crystal; symmetry; case; functional; remark; result
α-cristobalite SiO2(101) at a hydroxyl coverage of 4.9 nm⁻² (one OH per silanol Si); -; "reaction O-SiH2(NHtBu)* + N2O → O-SiH(NHtBu)(OH)* + N2 (oxidant's insertion; following O-H* + SiH2(NHtBu)2 → O-SiH2(NHtBu)* + tBuNH2; the grafted Si is bonded to one O of the surface), 1.63 nm² cell"; r2SCAN+rVV10; -; "ε_HOMO of the starting slab relative to the vacuum level -6.45 eV; slab LUMO energy relative to vacuum before the reaction step -1.18 eV; outward dipole change Δμ per cell (TS − initial surface) 0.06 e Å; transition-state Hirshfeld charge of the reacting silicon atom 0.43 e"
diamond cubic Si; -; Bi_Si–Sb_Si pair, net spin 0 μB at charge +2 and 1 μB at charge +1; HSE06; the pair isn't bound at some charges; "transition level ε(2+/+) measured from the VBM 0.79 eV; transition level ε(2+/+) measured down from the CBM 0.35 eV"
pristine Ta(110); -; ordered monolayer of the phosphonic acid C11H25O3P (R-PO(OH)2 → RPO3H* + ½ H2, R = undecyl), 5.21 molecules per nm², 2 per cell; BEEF-vdW on rev-vdW-DF2 geometries; "this kind of calculation missed its lab check; such changes were mostly too negative"; ΔΦ -2.72 eV
wurtzite AlN; No. 186; Pd_Al defect, charge +1, spin 1, about C3v symmetry, nucleus: Al with 4 N at 1.87 to 1.91 Å, 3.02 Å from the atom with the most spin, mean of 3 alike; HSE06; the isotropic part lacks core polarization; "²⁷Al principal hyperfine constant A_ii (smallest in magnitude) -4.39 MHz; intermediate-magnitude principal value of the ²⁷Al hyperfine tensor -5.18 MHz; ²⁷Al principal hyperfine constant A_ii (largest in magnitude) -5.52 MHz"
amorphous In-Ga-Zn oxide (In:Ga:Zn = 4:1:1); -; O atom (bonded to 2 In and 1 Zn at 2.01 to 2.06 Å), defect-free, quenched sample 6; LAK on r2SCAN geometries; "such values missed their lab check; a learned potential made the glass; the sign means little, as η is near 1"; C_Q(¹⁷O) -5.27 MHz
low-density non-crystalline InGaZnO4 (mass density 4.75 g/cm³); -; O atom (neighbours Zn at 1.99 Å (which has 4 O), In at 2.03 Å (5 O), In at 2.08 Å (5 O)), defect-free, quenched sample 7, 1 eV broadening, energy scale calibrated to ZnO's measured peak; r2SCAN with a full core hole; "not checked against measurements; a learned potential made the glass"; "O K-edge XANES peak height (absolute cross section, peak 1 of 4) 0.88 Mb; cross section at the 2nd of 4 maxima in the O K-edge NEXAFS 0.84 Mb; O K-edge NEXAFS cross section at the 3rd of 4 maxima 0.57 Mb; O K-edge XAS peak cross-section (peak 4 of 4) 0.37 Mb"
SiHCl3 adsorbed on Ni/Si-terminated NiSi(111) precovered with 1.9 (EtCp) per nm²; -; 1.54 nm² cell; r2SCAN+rVV10//rev-vdW-DF2; the same calculation in rev-vdW-DF2 missed its lab check on clean surfaces; E_ad (negative = bound) -0.53 eV
bare RuAl(110) surface; -; ordered monolayer of the thiol C11H25NS (R-SH → RS* + ½ H2, R = 11-aminoundecyl); r2SCAN+rVV10 on rev-vdW-DF2 geometries; "not checked against measurements; r2SCAN+rVV10's magnetism here may be an artefact; a small difference, which magnifies errors"; "incremental reaction energy per added molecule (3.19 → 3.99 nm⁻², negative if exothermic) -3.7 eV; incremental reaction energy per added molecule (3.99 → 5.32 nm⁻², negative if exothermic) -2.4 eV"
monoclinic HfO2; P21/c; N on O's site next to Ta on Hf's site, on the O site with 4 Hf neighbours at a mean 2.20 Å, net spin 1 μB at charge -1 and 2 μB at charge -2; HSE06; "the pair isn't bound at some charges; the host also self-traps holes; such energies were too low in their lab check"; vertical emission energy for radiative hole capture at charge state -2 4.77 eV
ordered In0.5Al0.5P; No. 115; Ba_In defect; HSE06; not checked against measurements; "upper limit of the stable charge-state range 1 e; lowest stable charge state -1 e"
bcc Mo Σ5 (001) twist grain boundary containing Bi; -; one solute atom per 0.99 nm²; RPBE; only its sign in r2SCAN was checked against measurements; Rice-Wang change in cleavage work per impurity atom (negative when embrittling), impurity left in place on cleavage -2.31 eV
gaseous SnCl3(NiPr2); -; name: trichloro(diisopropylamido)tin; G0W0@ωB97X-D3(BJ)//ωB97X-D3(BJ); -; electron binding energy of occupied level 1, numbered downward from the highest with degenerate levels taken together 8.9 eV